Relaxed structures from a DFT study of these cases:
- Hf(NO3)4 adsorbed on a full inhibitor layer of aniline (bound by aniline + OH* → C6H6N* + H2O; 4.2 per nm²) on amorphous HfO2 with 6.7 OH per nm²
- the reaction [C6H6N]* + Hf(NO3)4 → NO3* + [C6H6N]Hf(NO3)3 at a full inhibitor layer of aniline (bound by aniline + OH* → C6H6N* + H2O; 4.2 per nm²) on amorphous HfO2 with 6.7 OH per nm²
- the reaction O-H* + Hf(NO3)4 → O-Hf(NO3)3* + HNO3 at a full inhibitor layer of aniline (bound by aniline + OH* → C6H6N* + H2O; 4.2 per nm²) on amorphous HfO2 with 6.7 OH per nm²
- the reaction Hf(NO3)4 → Hf(NO3)3* + NO3* at a full inhibitor layer of aniline (bound by aniline + OH* → C6H6N* + H2O; 4.2 per nm²) on amorphous HfO2 with 6.7 OH per nm²
- Hf(NO3)4 adsorbed on a full inhibitor layer of aniline (bound by aniline + OH* → C6H6N* + H2O; 4.2 per nm²), less one molecule per cell, on amorphous HfO2 with 6.7 OH per nm²
- the reaction Hf(NO3)4 → Hf(NO3)3* + NO3* at a full inhibitor layer of aniline (bound by aniline + OH* → C6H6N* + H2O; 4.2 per nm²), less one molecule per cell, on amorphous HfO2 with 6.7 OH per nm²
- the reaction O-H* + Hf(NO3)4 → O-Hf(NO3)3* + HNO3 at a full inhibitor layer of aniline (bound by aniline + OH* → C6H6N* + H2O; 4.2 per nm²), less one molecule per cell, on amorphous HfO2 with 6.7 OH per nm²
- the reaction [C6H6N]* + Hf(NO3)4 → NO3* + [C6H6N]Hf(NO3)3 at a full inhibitor layer of aniline (bound by aniline + OH* → C6H6N* + H2O; 4.2 per nm²), less one molecule per cell, on amorphous HfO2 with 6.7 OH per nm²

They can include metastable forms and reference structures, such as a clean host or a free molecule. Learned potentials proposed many of the starting structures, and made any amorphous part.

A slab (C24H34Hf28N4O59), relaxed in r2SCAN+rVV10 with the first 49 atoms held:
149
Lattice="11.0452 0 0 -0.3012 10.8186 0 0 0 30" pbc="T T F"
H 3.936 6.808 6
O 4.147 7.473 6.655
H 0.503 1.544 7.021
H 2.618 3.776 7.005
O 1.034 0.885 7.479
O 1.971 3.436 7.627
H 6.892 8.544 7.691
O 1.544 9.102 7.87
O 9.528 8.735 8.066
Hf 3.057 7.979 8.209
H 4.377 10.627 8.22
O 2.018 6.307 8.3
O 4.565 9.685 8.312
O 6.901 8.257 8.61
Hf -0.088 9.996 8.559
O 10.165 4.413 8.75
Hf 2.333 1.742 8.914
O 4.261 1.958 8.916
Hf 1.026 4.792 8.981
H 6.879 6.044 8.958
O 9.872 0.572 9.287
O 6.962 5.309 9.578
O 7.571 2.533 9.751
Hf 8.725 8.243 9.782
O 1.72 0.124 9.932
Hf 5.617 9.168 10.042
O 1.548 3.061 10.13
Hf 8.717 4.309 10.109
O 3.958 7.954 10.117
Hf 5.618 2.347 10.356
O 9.403 6.454 10.389
O 10.53 9.066 10.431
O 5.564 0.263 10.567
Hf 8.797 1.012 10.78
O 7.66 9.826 10.836
O 0.983 5.385 10.872
O 5.046 4.194 10.951
O 6.887 7.56 10.973
O 9.74 2.813 11.216
Hf 6.206 5.764 11.69
O 1.466 8.172 11.661
Hf 0.733 10.249 11.7
Hf -0.152 6.857 11.828
Hf 0.517 3.438 11.92
O 7.726 4.499 11.956
O 4.279 2.079 12.061
O 6.846 1.814 12.203
Hf 3.387 7.977 12.179
O 5.192 9.052 12.168
O 9.966 0.187 12.263
O 1 1.493 12.351
O 4.178 6.127 12.353
Hf 5.155 0.297 12.647
O 10.283 5.037 12.591
O 2.79 10.193 12.554
Hf 4.044 3.953 12.818
O 9.398 8.11 12.802
Hf 7.373 8.69 12.761
O 2.07 4.027 13.144
O 6.75 6.887 13.478
O 6.701 10.46 13.511
Hf 7.481 3.155 13.567
O 5.809 4.338 13.612
O 0.438 9.911 13.729
O 0.386 6.87 13.907
Hf 10.778 1.071 13.987
O -0.049 3.155 14.208
O 2.987 8.111 14.241
O 8.853 1.755 14.298
O 4.461 0.041 14.565
Hf 10.244 5.15 14.576
O 3.872 2.812 14.787
O 8.293 4.706 14.82
Hf 10.141 8.617 14.752
Hf 2.231 10.091 14.773
O 7.92 8.746 14.894
O 6.495 1.91 14.953
H 5.716 4.952 14.986
O 1.581 1.226 15.075
Hf 1.875 3.357 15.099
Hf 7.896 0.16 15.174
O 3.183 5.209 15.177
Hf 7.48 6.659 15.388
Hf 1.898 6.827 15.368
O 9.614 10.539 15.374
O 9.494 6.828 15.599
O 0.753 5.036 15.828
Hf 4.85 1.504 15.918
O 5.826 5.391 15.908
O 0.948 8.623 15.864
H 7.611 3.485 16.622
O 6.525 0.166 16.722
N 3.12 10.677 16.854
Hf 4.15 4.903 16.967
O 2.619 3.42 17.116
O 3.05 6.753 17.132
H 3.868 10.009 17.052
H 0.909 0.699 17.247
N 6.932 7.357 17.313
H 9.454 8.198 17.502
H 6.294 10.419 17.511
N 5.205 2.922 17.66
C 7.622 3.351 17.693
H 6.028 7.043 17.653
H 2.214 2.999 17.885
H 9.703 3.82 17.866
H 2.973 7.238 17.964
C 2.84 0.253 18.076
C 1.527 0.743 18.135
C 7.404 8.357 18.133
C 8.752 8.756 18.111
H 4.509 2.647 18.355
C 6.435 3.031 18.358
C 8.798 3.546 18.403
C 9.213 9.778 18.925
H 10.263 10.038 18.885
N 4.507 5.414 18.974
C 6.553 9.029 19.038
H 5.519 8.704 19.117
H 4.303 10.681 19.246
C 3.593 0.257 19.262
C 1.025 1.286 19.314
H 0.007 1.661 19.325
H 5.386 4.983 19.262
H 2.013 6.306 19.415
C 6.471 2.885 19.752
C 8.824 3.422 19.789
C 8.358 10.445 19.799
C 7.028 10.046 19.859
C 4.103 6.295 19.965
C 2.771 6.744 20.058
H 5.557 2.633 20.282
H 9.739 3.599 20.341
H 9.024 0.43 20.425
C 3.077 0.779 20.44
C 1.796 1.319 20.472
C 7.653 3.083 20.456
H 6.346 10.534 20.549
H 6.046 6.432 20.876
C 5.016 6.774 20.922
C 2.398 7.684 21.013
H 1.368 8.021 21.048
H 3.685 0.764 21.337
H 1.398 1.741 21.387
H 7.651 2.978 21.535
C 4.629 7.69 21.885
C 3.323 8.171 21.927
H 5.362 8.043 22.602
H 3.026 8.898 22.673

A slab (C24H33Hf29N7O68), relaxed in r2SCAN+rVV10 with the first 49 atoms held:
161
Lattice="11.0452 0 0 -0.3012 10.8186 0 0 0 32.5" pbc="T T F"
H 3.936 6.808 6
O 4.147 7.473 6.655
H 0.503 1.544 7.021
H 2.618 3.776 7.005
O 1.034 0.885 7.479
O 1.971 3.436 7.627
H 6.892 8.544 7.691
O 1.544 9.102 7.869
O 9.528 8.735 8.066
Hf 3.057 7.979 8.209
H 4.377 10.627 8.22
O 2.018 6.307 8.3
O 4.565 9.685 8.312
O 6.901 8.257 8.61
Hf -0.088 9.996 8.559
O 10.165 4.413 8.75
Hf 2.333 1.742 8.914
O 4.261 1.958 8.916
Hf 1.026 4.792 8.981
H 6.879 6.044 8.958
O 9.872 0.572 9.287
O 6.962 5.309 9.578
O 7.571 2.533 9.751
Hf 8.725 8.243 9.782
O 1.72 0.124 9.932
Hf 5.617 9.168 10.042
O 1.548 3.061 10.13
Hf 8.717 4.309 10.109
O 3.958 7.954 10.117
Hf 5.618 2.347 10.356
O 9.403 6.454 10.389
O 10.53 9.066 10.431
O 5.564 0.263 10.567
Hf 8.797 1.012 10.78
O 7.66 9.826 10.836
O 0.983 5.385 10.872
O 5.046 4.194 10.951
O 6.887 7.56 10.973
O 9.74 2.813 11.216
Hf 6.206 5.764 11.69
O 1.466 8.172 11.661
Hf 0.733 10.249 11.7
Hf -0.152 6.857 11.828
Hf 0.517 3.438 11.92
O 7.726 4.499 11.956
O 4.279 2.079 12.061
O 6.846 1.814 12.203
Hf 3.387 7.977 12.179
O 5.192 9.052 12.168
O 9.992 0.171 12.23
O 4.159 6.115 12.33
O 1.01 1.497 12.351
O 2.796 10.166 12.543
Hf 5.187 0.306 12.642
O 10.279 5.031 12.582
Hf 4.026 3.983 12.779
O 9.407 8.089 12.799
Hf 7.368 8.701 12.777
O 2.073 3.955 13.205
O 6.714 6.9 13.48
Hf 7.447 3.137 13.594
O 5.764 4.308 13.6
O 6.681 10.459 13.571
O 0.437 9.894 13.713
O 0.423 6.811 13.919
Hf 10.776 1.062 13.961
O 8.847 1.722 14.18
O -0.074 3.146 14.244
O 3.003 8.117 14.268
O 4.396 0.197 14.506
Hf 10.176 5.108 14.555
O 8.244 4.709 14.749
Hf 2.244 10.094 14.73
Hf 10.134 8.615 14.751
O 7.936 8.751 14.869
O 6.535 1.93 15.039
H 5.728 4.915 15.015
O 1.61 1.2 15.073
O 3.9 2.917 15.143
Hf 7.942 0.189 15.222
Hf 1.876 3.254 15.17
O 3.183 5.341 15.174
O 9.641 10.545 15.32
Hf 7.447 6.659 15.39
Hf 1.862 6.853 15.373
O 9.464 6.804 15.536
O 0.66 5.039 15.9
O 5.839 5.321 15.936
O 0.934 8.631 15.861
Hf 4.926 1.394 16.04
H 4.065 9.689 16.611
O 6.535 0.129 16.747
N 3.309 10.367 16.745
O 8.798 2.167 16.927
Hf 4.089 4.687 16.913
N 9.708 2.929 17.136
O 2.287 3.616 17.177
O 9.55 4.193 17.225
H 9.442 8.492 17.153
O 10.924 2.554 17.293
N 6.961 7.493 17.267
O 2.36 6.19 17.482
H 6.062 7.209 17.65
H 6.314 10.423 17.57
N 4.636 2.625 17.848
C 8.764 9.05 17.787
H 1.707 0.967 17.938
Hf 0.698 4.627 17.97
C 7.484 8.526 18.023
C 2.761 10.124 18.021
H 3.667 2.401 18.088
O 10.562 6.501 18.193
H 2.522 6.835 18.19
H 10.235 10.519 18.231
H 7.155 3.422 18.274
H 6.003 5.548 18.333
H 3.972 8.389 18.401
C 2.081 0.148 18.544
C 9.243 10.157 18.47
N 5.01 5.562 18.563
C 3.203 9.048 18.801
C 5.373 2.529 19.067
C 6.739 9.143 19.054
C 6.676 3.01 19.157
H 5.771 8.739 19.321
N -0.066 6.767 19.389
C 8.479 10.774 19.452
O 10.397 3.898 19.635
O 1.408 3.314 19.656
O 0.907 6.003 19.751
C 7.232 10.238 19.756
C 1.289 10.754 19.826
C 4.903 5.768 19.937
H 9.146 0.825 19.985
H 3.737 1.641 20.143
H 2.966 4.872 20.108
O 10.513 7.614 20.08
C 2.718 8.845 20.088
H 0.832 0.597 20.226
C 4.754 2.012 20.207
H 6.881 6.592 20.156
N 0.282 3.285 20.276
C 7.332 3.011 20.381
H 8.331 3.419 20.446
H 6.62 10.689 20.529
C 3.752 5.393 20.634
C 1.756 9.705 20.608
C 5.96 6.333 20.668
H 3.093 8.018 20.68
O 0.111 2.737 21.323
C 5.421 2.005 21.425
C 6.711 2.511 21.52
H 1.365 9.549 21.605
C 3.63 5.623 21.995
C 5.838 6.558 22.03
H 4.918 1.616 22.302
H 7.227 2.528 22.472
H 2.723 5.319 22.505
H 6.668 6.999 22.57
C 4.668 6.218 22.704
H 4.576 6.397 23.768

A slab (C24H34Hf28N4O59), relaxed in r2SCAN+rVV10 with the first 49 atoms held:
149
Lattice="11.0452 0 0 -0.3012 10.8186 0 0 0 30" pbc="T T F"
H 3.936 6.808 6
O 4.147 7.473 6.655
H 0.503 1.544 7.021
H 2.618 3.776 7.005
O 1.034 0.885 7.479
O 1.971 3.436 7.627
H 6.892 8.544 7.691
O 1.544 9.102 7.87
O 9.528 8.735 8.066
Hf 3.057 7.979 8.209
H 4.377 10.627 8.22
O 2.018 6.307 8.3
O 4.565 9.685 8.312
O 6.901 8.257 8.61
Hf -0.088 9.996 8.559
O 10.165 4.413 8.75
Hf 2.333 1.742 8.914
O 4.261 1.958 8.916
Hf 1.026 4.792 8.981
H 6.879 6.044 8.958
O 9.872 0.572 9.287
O 6.962 5.309 9.578
O 7.571 2.533 9.751
Hf 8.725 8.243 9.782
O 1.72 0.124 9.932
Hf 5.617 9.168 10.042
O 1.548 3.061 10.13
Hf 8.717 4.309 10.109
O 3.958 7.954 10.117
Hf 5.618 2.347 10.356
O 9.403 6.454 10.389
O 10.53 9.066 10.431
O 5.564 0.263 10.567
Hf 8.797 1.012 10.78
O 7.66 9.826 10.836
O 0.983 5.385 10.872
O 5.046 4.194 10.951
O 6.887 7.56 10.973
O 9.74 2.813 11.216
Hf 6.206 5.764 11.69
O 1.466 8.172 11.661
Hf 0.733 10.249 11.7
Hf -0.152 6.857 11.828
Hf 0.517 3.438 11.92
O 7.726 4.499 11.956
O 4.279 2.079 12.061
O 6.846 1.814 12.203
Hf 3.387 7.977 12.179
O 5.192 9.052 12.168
O 9.967 0.187 12.262
O 1.001 1.494 12.353
O 4.179 6.127 12.354
Hf 5.154 0.296 12.647
O 10.283 5.037 12.591
O 2.79 10.193 12.554
Hf 4.045 3.952 12.818
O 9.397 8.11 12.801
Hf 7.372 8.689 12.762
O 2.071 4.028 13.144
O 6.75 6.886 13.478
O 6.701 10.459 13.513
Hf 7.481 3.154 13.568
O 5.809 4.336 13.615
O 0.438 9.912 13.729
O 0.386 6.87 13.905
Hf 10.779 1.071 13.987
O -0.049 3.156 14.207
O 2.988 8.111 14.242
O 8.853 1.756 14.3
O 4.46 0.04 14.564
Hf 10.244 5.15 14.575
O 3.872 2.81 14.788
O 8.293 4.705 14.823
Hf 10.141 8.617 14.751
Hf 2.23 10.091 14.774
O 7.919 8.744 14.895
O 6.497 1.909 14.957
H 5.718 4.951 14.987
O 1.579 1.226 15.08
Hf 1.875 3.358 15.099
Hf 7.896 0.16 15.176
O 3.184 5.209 15.176
Hf 7.482 6.657 15.388
Hf 1.897 6.828 15.366
O 9.613 10.538 15.373
O 9.496 6.829 15.598
O 0.753 5.037 15.826
Hf 4.849 1.504 15.919
O 5.828 5.391 15.909
O 0.948 8.623 15.863
H 7.617 3.478 16.639
O 6.525 0.162 16.725
N 3.125 10.675 16.854
Hf 4.15 4.906 16.965
H 3.871 10.001 17.042
O 2.612 3.429 17.117
O 3.045 6.753 17.131
H 0.935 0.746 17.264
N 6.945 7.345 17.318
H 9.456 8.232 17.48
H 6.293 10.413 17.513
N 5.198 2.923 17.659
C 7.617 3.343 17.71
H 6.048 7.02 17.665
H 2.225 2.981 17.88
H 9.7 3.795 17.901
H 2.948 7.224 17.969
C 2.854 0.24 18.084
C 7.41 8.35 18.134
C 8.75 8.777 18.096
C 1.553 0.76 18.153
H 4.498 2.652 18.352
C 6.423 3.03 18.366
C 8.789 3.527 18.431
C 9.199 9.808 18.905
H 10.243 10.091 18.851
N 4.494 5.417 18.976
H 5.53 8.658 19.142
C 6.557 9.004 19.052
H 4.306 10.599 19.246
C 3.607 0.201 19.27
C 1.064 1.29 19.344
H 5.386 5.026 19.281
H 0.055 1.689 19.364
H 1.945 6.132 19.361
C 6.447 2.882 19.76
C 8.803 3.4 19.816
C 8.342 10.456 19.79
C 7.021 10.03 19.867
C 4.014 6.267 19.962
C 2.651 6.615 20.029
H 5.526 2.637 20.281
H 8.998 0.449 20.412
H 9.715 3.567 20.377
C 3.104 0.713 20.457
C 1.836 1.284 20.502
C 7.624 3.069 20.473
H 6.338 10.505 20.565
H 5.922 6.542 20.915
C 4.87 6.808 20.939
C 2.188 7.517 20.981
H 1.135 7.772 20.998
H 3.714 0.668 21.353
H 1.449 1.7 21.424
H 7.614 2.96 21.552
C 4.395 7.689 21.896
C 3.055 8.067 21.916
H 5.085 8.091 22.631
H 2.69 8.765 22.658

A slab (C24H34Hf29N8O71), relaxed in r2SCAN+rVV10 with the first 49 atoms held:
166
Lattice="11.0452 0 0 -0.3012 10.8186 0 0 0 32.5" pbc="T T F"
H 3.936 6.808 6
O 4.147 7.473 6.655
H 0.503 1.544 7.021
H 2.618 3.776 7.005
O 1.034 0.885 7.479
O 1.971 3.436 7.627
H 6.892 8.544 7.691
O 1.544 9.102 7.869
O 9.528 8.735 8.066
Hf 3.057 7.979 8.209
H 4.377 10.627 8.22
O 2.018 6.307 8.3
O 4.565 9.685 8.312
O 6.901 8.257 8.61
Hf -0.088 9.996 8.559
O 10.165 4.413 8.75
Hf 2.333 1.742 8.914
O 4.261 1.958 8.916
Hf 1.026 4.792 8.981
H 6.879 6.044 8.958
O 9.872 0.572 9.287
O 6.962 5.309 9.578
O 7.571 2.533 9.751
Hf 8.725 8.243 9.782
O 1.72 0.124 9.932
Hf 5.617 9.168 10.042
O 1.548 3.061 10.13
Hf 8.717 4.309 10.109
O 3.958 7.954 10.117
Hf 5.618 2.347 10.356
O 9.403 6.454 10.389
O 10.53 9.066 10.431
O 5.564 0.263 10.567
Hf 8.797 1.012 10.78
O 7.66 9.826 10.836
O 0.983 5.385 10.872
O 5.046 4.194 10.951
O 6.887 7.56 10.973
O 9.74 2.813 11.216
Hf 6.206 5.764 11.69
O 1.466 8.172 11.661
Hf 0.733 10.249 11.7
Hf -0.152 6.857 11.828
Hf 0.517 3.438 11.92
O 7.726 4.499 11.956
O 4.279 2.079 12.061
O 6.846 1.814 12.203
Hf 3.387 7.977 12.179
O 5.192 9.052 12.168
O 10.002 0.159 12.215
O 1.01 1.483 12.317
O 4.142 6.099 12.324
Hf 5.189 0.3 12.648
O 10.305 5.045 12.634
O 2.817 10.155 12.555
Hf 3.996 3.992 12.707
O 9.408 8.086 12.801
Hf 7.353 8.712 12.781
O 2.093 3.868 13.253
O 6.641 6.931 13.47
Hf 7.433 3.124 13.618
O 5.679 4.203 13.649
O 6.678 10.466 13.583
O 0.462 9.888 13.698
Hf 10.801 1.052 13.937
O 0.429 6.802 13.95
O 8.86 1.708 14.148
O -0.04 3.153 14.173
O 3.069 8.078 14.262
O 4.401 0.271 14.509
O 8.144 4.86 14.585
Hf 10.121 5.063 14.643
Hf 10.157 8.577 14.73
Hf 2.256 10.137 14.729
O 7.935 8.75 14.874
O 1.648 1.204 15.015
H 5.688 4.876 15.026
O 6.571 1.93 15.114
Hf 7.976 0.188 15.249
Hf 1.788 3.314 15.262
O 3.049 5.168 15.263
Hf 1.893 6.876 15.346
O 9.67 10.495 15.276
Hf 7.416 6.713 15.386
O 9.437 6.815 15.549
O 3.783 2.864 15.582
O 1.015 8.668 15.813
O 5.79 5.308 15.94
Hf 4.976 1.34 16.123
O 0.595 5.098 16.082
O 9.231 3.444 16.195
N 9.742 2.414 16.66
O 6.224 10.795 16.743
O -0.058 2.304 16.778
H 4.037 9.676 16.756
N 3.312 10.398 16.772
O 8.999 1.461 16.986
Hf 4.153 4.64 16.97
H 8.914 9.211 17.152
N 6.847 7.433 17.272
O 2.593 6.31 17.421
O 2.143 3.729 17.511
H 6.412 10.228 17.507
H 1.432 0.874 17.558
H 6.123 6.847 17.693
O -0.162 7.233 17.737
H 7.405 3.118 17.881
N 4.803 2.604 17.958
H 2.078 2.9 18.014
O 9.537 5.008 18.036
H 2.89 6.93 18.101
C 8.357 9.202 18.08
C 2.851 10.524 18.095
Hf 0.688 5.277 18.243
H 3.898 2.316 18.337
C 7.291 8.307 18.256
C 2.037 0.505 18.378
H 5.828 4.909 18.743
N 0.424 7.896 18.681
C 7.067 2.756 18.846
N 4.931 5.408 18.767
O 0.268 9.055 18.856
H 9.574 10.742 18.91
C 5.721 2.453 19.032
H 4.41 9.314 18.957
C 8.765 10.052 19.104
N 9.215 5.486 19.196
C 3.525 9.913 19.156
O 0.209 3.413 19.393
O 1.193 7.156 19.391
O 8.087 5.648 19.541
C 6.66 8.328 19.516
C 1.615 0.668 19.692
H 9.011 2.83 19.746
H 5.843 7.648 19.698
H 3.261 7.263 19.836
H 0.704 1.215 19.885
C 7.962 2.611 19.9
O 10.233 5.76 19.911
O 1.77 4.697 20.108
C 4.75 5.73 20.124
C 5.287 2.007 20.282
C 8.164 10.012 20.35
H 4.235 1.795 20.435
N 1.003 3.707 20.375
C 3.827 6.685 20.549
C 7.098 9.141 20.544
C 3.105 10.1 20.465
C 2.3 0.072 20.745
H 6.321 4.44 20.82
C 7.525 2.184 21.147
C 5.542 5.127 21.113
H 8.512 10.652 21.148
C 6.182 1.872 21.329
H 3.664 9.629 21.265
O 1.006 3.118 21.41
H 6.598 9.086 21.505
H 1.961 0.212 21.764
C 3.612 6.94 21.896
H 8.227 2.093 21.966
H 2.844 7.651 22.179
H 5.823 1.542 22.297
C 5.352 5.404 22.456
C 4.365 6.295 22.867
H 5.983 4.912 23.187
H 4.2 6.494 23.918

A slab (C24H34Hf29N8O71), relaxed in r2SCAN+rVV10 with the first 49 atoms held:
166
Lattice="11.0452 0 0 -0.3012 10.8186 0 0 0 32.5" pbc="T T F"
H 3.936 6.808 6
O 4.147 7.473 6.655
H 0.503 1.544 7.021
H 2.618 3.776 7.005
O 1.034 0.885 7.479
O 1.971 3.436 7.627
H 6.892 8.544 7.691
O 1.544 9.102 7.869
O 9.528 8.735 8.066
Hf 3.057 7.979 8.209
H 4.377 10.627 8.22
O 2.018 6.307 8.3
O 4.565 9.685 8.312
O 6.901 8.257 8.61
Hf -0.088 9.996 8.559
O 10.165 4.413 8.75
Hf 2.333 1.742 8.914
O 4.261 1.958 8.916
Hf 1.026 4.792 8.981
H 6.879 6.044 8.958
O 9.872 0.572 9.287
O 6.962 5.309 9.578
O 7.571 2.533 9.751
Hf 8.725 8.243 9.782
O 1.72 0.124 9.932
Hf 5.617 9.168 10.042
O 1.548 3.061 10.13
Hf 8.717 4.309 10.109
O 3.958 7.954 10.117
Hf 5.618 2.347 10.356
O 9.403 6.454 10.389
O 10.53 9.066 10.431
O 5.564 0.263 10.567
Hf 8.797 1.012 10.78
O 7.66 9.826 10.836
O 0.983 5.385 10.872
O 5.046 4.194 10.951
O 6.887 7.56 10.973
O 9.74 2.813 11.216
Hf 6.206 5.764 11.69
O 1.466 8.172 11.661
Hf 0.733 10.249 11.7
Hf -0.152 6.857 11.828
Hf 0.517 3.438 11.92
O 7.726 4.499 11.956
O 4.279 2.079 12.061
O 6.846 1.814 12.203
Hf 3.387 7.977 12.179
O 5.192 9.052 12.168
O 10.008 0.161 12.216
O 1.021 1.494 12.334
O 4.155 6.113 12.329
O 10.308 5.046 12.632
O 2.816 10.161 12.561
Hf 5.19 0.296 12.654
Hf 4.028 3.978 12.731
O 9.417 8.093 12.785
Hf 7.359 8.717 12.787
O 2.089 3.967 13.172
O 6.685 6.933 13.49
Hf 7.457 3.143 13.598
O 5.74 4.286 13.589
O 6.671 10.469 13.602
O 0.464 9.906 13.712
Hf 10.785 1.054 13.94
O 0.413 6.819 13.969
O 8.856 1.706 14.163
O -0.046 3.149 14.187
O 2.994 8.092 14.288
O 4.416 0.202 14.538
O 8.158 4.854 14.577
Hf 10.108 5.09 14.629
Hf 10.133 8.605 14.72
O 7.978 8.779 14.844
Hf 2.252 10.111 14.756
H 5.688 4.911 14.936
O 1.607 1.244 15.056
O 6.561 1.972 15.07
Hf 1.84 3.322 15.108
O 3.875 2.937 15.213
O 3.055 5.263 15.24
Hf 7.965 0.207 15.266
O 9.671 10.528 15.307
Hf 7.394 6.723 15.422
Hf 1.816 6.892 15.412
O 9.448 6.836 15.571
O 5.763 5.338 15.862
O 0.974 8.692 15.862
Hf 4.933 1.436 16.043
O 0.611 5.027 16.013
O 9.199 3.467 16.243
O 6.514 0.197 16.779
N 3.193 10.564 16.833
N 9.729 2.579 16.918
Hf 4.141 4.722 16.897
N 6.434 7.825 16.94
H 3.939 9.874 16.962
O 9.187 1.478 17.073
H 9.018 8.649 17.092
H 1 0.623 17.266
O 2.202 3.467 17.252
H 5.617 7.362 17.335
O 10.865 2.781 17.46
O 7.889 5.542 17.503
O 2.446 6.088 17.523
H 6.259 10.431 17.557
H 2.14 2.583 17.669
H 7.4 3.019 17.791
N 4.761 2.737 17.889
O -0.003 6.975 17.892
C 7.033 8.564 17.936
C 8.362 9.02 17.864
Hf 0.683 4.831 18.139
C 2.574 10.781 18.088
C 1.581 0.49 18.17
H 3.865 2.497 18.308
H 2.741 6.591 18.302
O 9.671 4.818 18.465
H 5.921 5.463 18.497
N 8.665 5.641 18.47
N 4.942 5.761 18.525
H 9.929 10.147 18.73
C 7.037 2.834 18.794
C 8.906 9.831 18.846
C 5.668 2.681 18.99
N 0.334 7.317 19.092
C 6.314 8.947 19.086
H 5.316 8.554 19.211
H 4.288 10.203 19.241
H 3.163 7.694 19.347
C 3.264 10.546 19.283
C 1.011 0.764 19.412
H 0.012 1.177 19.447
O 8.493 6.363 19.418
O 0.341 8.439 19.489
H 8.972 2.863 19.72
O 2.331 4.319 19.653
C 4.681 6.2 19.826
O 0.708 6.314 19.794
C 7.907 2.754 19.876
O 0.34 3.648 20.029
C 8.173 10.21 19.961
C 3.673 7.126 20.127
C 6.87 9.74 20.079
C 5.183 2.471 20.282
H 4.115 2.393 20.45
N 1.531 3.772 20.496
C 2.675 10.79 20.513
C 1.692 0.495 20.591
H 8.909 0.023 20.723
H 6.281 5.057 20.688
C 5.457 5.73 20.896
H 6.272 9.994 20.948
C 7.423 2.533 21.16
C 6.056 2.391 21.357
C 3.37 7.469 21.439
H 3.243 10.596 21.416
H 1.233 0.701 21.549
O 1.861 3.412 21.584
H 2.557 8.162 21.623
H 8.11 2.476 21.996
C 5.177 6.099 22.199
H 5.657 2.241 22.353
C 4.111 6.949 22.488
H 5.795 5.71 23
H 3.879 7.215 23.511
